Calculated properties

BaZrNb2O8 (10-10) (P-3m1) (5.1-Å-thick slab) was studied in HSE06, where its calculated band gap Eg equals 2.6 eV. SrCa2V2O8 (C2/m) was studied in HSE06, where its calculated band gap Eg equals 5.2 eV. Within HISS, RuIr3 (P4/mmm) is found to have a near-Fermi-level density of states (DOS, window half-width ≈ 0.2 eV) of 0.654 states/eV per atom and a ⟨vF⟩ of 8.375 10⁵ m/s. Within r2SCAN, Mg4IrRh3 (10-10) (R-3m) (3.8-Å-thick slab) is found to have a vacuum work function of 3.2 eV. Within PBEsol, BaAu2Sn (P63/mmc) is found to have a ΔHf of -0.6 eV per atom. Within HISS, YWN3 (010) (Pmc21) (5.9-Å-thick slab) (remark: doubtful: it includes the strain energy of another functional's geometry) is found to have a specific surface energy of 0.9 J m⁻². A 2D slab of arsenic triselenide (As2Se3) (P-3m1) (number of layers: 2) was studied in rVV10, where its E_vac − E_VBM equals 5.5 eV. The H_i^{0} defect in yttrium oxytelluride (Y2O2Te) (I4/mmm) (25-atom cell, chemical potentials of the pure elements) was studied in PBEsol, where its defect formation enthalpy ΔHf equals 1.1 eV. The In_Ta defect in tantalum disulfide (TaS2) (R-3m) (8.33% In substitution) was studied in r2SCAN+D3(BJ), where its lattice parameter along the a axis equals 3.411 Å, its lattice parameter c equals 18.09 Å, its mean distance between the dopant and its 6 nearest neighbours equals 2.569 Å and its volume change per atom equals 2.484 %. Within PBE0, Li3Ta3O8N (P1) (dopants far apart) is found to have a calculated widest DOS gap near the Fermi level EF of 3.696 eV, a calculated HOMO-LUMO gap of 3.696 eV, a total spin moment per cell of 2 μB and a largest single-site spin moment (m_max) of 1.135 μB. Within PBEsol, the v_Ti^{0} defect (site 2 of 2) in Hf3Ti4TaN8 (R-3m) (32-atom supercell) is found to have a near-Fermi-level density of states (DOS, window half-width ≈ 0.4 eV) of 0.337 states/eV per atom. Within HSE06, the (110) surface of MgMnRhPt (F-43m) (4.3 Å film) (remark: doubtful: it includes the strain energy of another functional's geometry) is found to have a specific surface energy of 1.7 J m⁻². The Ge_Ga^{0} defect (5-fold site) in Ba2Zn4Ga3Ge (C222) (30-atom supercell) was studied in PBEsol, where its near-Fermi-level density of states (DOS, window half-width ≈ 0.4 eV) equals 0.407 states/eV per atom. The v_Te^{0} defect (site 2 of 3) in Sc5SbTe5 (P-1) (33-atom cell, chemical potentials of the pure elements) was studied in rMS-RPBEl (remark: doubtful: it includes the strain energy of another functional's geometry), where its defect formation enthalpy ΔHf equals 3.4 eV. Cd4AsSe2I (100) (I-42m) (12.4-Å-thick slab) was studied in LDA (remark: doubtful: it includes the strain energy of another functional's geometry), where its specific surface energy equals 0.5 J m⁻². Within r2SCAN, the S_Br defect (next to 2 Ca) in Rb2CaBr4 (C2/m) (1-in-20 replacement) (remark: doubtful: two programs disagree under PBEsol) is found to have a largest single-site spin moment (m_max) of 0.747 μB. MoFe3Ir12 (P4/mmm) was studied in PBEsol+DMFT (remark: not the ground state), where its largest persistent d-electron local moment in the paramagnet equals 1.381 μB and its largest equal-time local magnetic moment of any d shell equals 2.238 μB. Within AM05, Sn substituting for In (next to 2 As and 2 P) in In4AlPAs4 (I-4m2) (1 in 12) (remark: doubtful: it includes the strain energy of another functional's geometry) is found to have a substitution energy of 1.0 eV. Ni substituting for Rh (site 2 of 2) in Rh3In (I4/mmm) (16.7% Ni) was studied in LDA, where its near-Fermi-level density of states (DOS, window half-width ≈ 0.4 eV) equals 1.146 states/eV per atom. Within MACE-MPA-0 (machine-learned potential), MnFe11Ir4 (Pm-3m) is found to have a Hill shear modulus of 67.74 GPa, a Young's modulus (Voigt–Reuss–Hill average) of 179.5 GPa, a highest zone-center phonon frequency of the computed cell of 261.0 cm^-1, an alloy formation enthalpy from the Fm-3m parent compounds Fe3Ir and Mn3Ir of 20.78 meV/atom and a Poisson's ratio νH in the Hill approximation of 0.325. Mo3VS4Te4 (Imm2) was studied in r2SCAN+rVV10, where its near-Fermi-level density of states (DOS, window half-width ≈ 0.4 eV) equals 0.405 states/eV per atom. Within r2SCAN, Ti3MoCo2Cu2 (P4mm) is found to have a near-Fermi-level density of states (DOS, window half-width ≈ 0.4 eV) of 0.673 states/eV per atom. Within PBEsol, BaAu2Si (I41/amd) is found to have a lowest zone-center optical phonon frequency (negative if imaginary) of 25.94 cm^-1. Cd substituting for Al (site 1 of 3) in GaAl3Sb4 (Cc) (1 in 12) was studied in BLYP (remark: doubtful: it includes the strain energy of another functional's geometry), where its substitution energy equals 1.0 eV.